Task: estimate the PBEsol result for ordered Hf0.5Zr0.5B2 [Immm] (same cell size and shape as HfTaB4).
Answer: electron-phonon coupling constant λ 0.110 and electrons' mean free path at 300 K 59.50 nm

Task: estimate the r2SCAN result for Pt [Fm-3m].
Answer: electron-phonon coupling constant λ 0.677 and electrons' mean free path at 300 K 5.120 nm
Measurements on it find an electron–phonon coupling constant of 0.6 (empirical, from tunnelling, Tc and specific heat).

Q: What does r2SCAN give for MgScNiCu intermetallic [F-43m]?
A: The electron-phonon coupling constant λ is 0.339 and the electrons' mean free path at 300 K is 7.519 nm.

Task: estimate the r2SCAN result for HfTi3C4 [Cmmm].
Answer: electron-phonon coupling constant λ 0.215 and electrons' mean free path at 300 K 20.29 nm

Q: What does r2SCAN give for Cd4LaY intermetallic [F-43m] (same cell size and shape as Mg4LaY)?
A: The electron-phonon coupling constant λ is 0.830 and the electrons' mean free path at 300 K is 2.955 nm.

Q: What does r2SCAN give for SrAl2Y intermetallic [Fm-3m] (remark: doubtful: two programs disagree under PBEsol)?
A: The electron-phonon coupling constant λ is 0.428.

Q: What does r2SCAN give for TiRu3RhAl3 intermetallic [Amm2]?
A: The electron-phonon coupling constant λ is 0.186 and the electrons' mean free path at 300 K is 16.09 nm.

Q: What does PBEsol give for ordered Sn0.25Si0.75 [Cmcm]?
A: The electron-phonon coupling constant λ is 0.562 and the electrons' mean free path at 300 K is 7.159 nm.

Task: estimate the PBEsol result for Ti2Al intermetallic [Cmcm].
Answer: electron-phonon coupling constant λ 0.463 and electrons' mean free path at 300 K 2.699 nm

Task: estimate the r2SCAN result for YRu intermetallic [Pm-3m].
Answer: electron-phonon coupling constant λ 0.214 and electrons' mean free path at 300 K 16.18 nm

Q: What does r2SCAN give for lanthanum nickel boride (LaNi2B2) [C2/c]?
A: The electron-phonon coupling constant λ is 0.517 and the electrons' mean free path at 300 K is 3.398 nm.

Q: What does r2SCAN give for zirconium tungsten boride (ZrW3B4) [Pmm2]?
A: The electron-phonon coupling constant λ is 0.546 and the electrons' mean free path at 300 K is 5.997 nm.

Task: estimate the r2SCAN result for Mg2PtCu [Fm-3m].
Answer: electron-phonon coupling constant λ 0.298 and electrons' mean free path at 300 K 17.98 nm

Q: What does r2SCAN give for δ-HfN?
A: The electron-phonon coupling constant λ is 0.953 and the electrons' mean free path at 300 K is 4.364 nm.

Q: What does PBEsol give for titanium molybdenum germanide (TiMoGe4) [C2/m] (same cell size and shape as VMoGe4)?
A: The electron-phonon coupling constant λ is 0.252 and the electrons' mean free path at 300 K is 11.24 nm.

Task: estimate the PBEsol result for hafnium silicide (HfSi) [Fm-3m].
Answer: electron-phonon coupling constant λ 0.243 and electrons' mean free path at 300 K 10.85 nm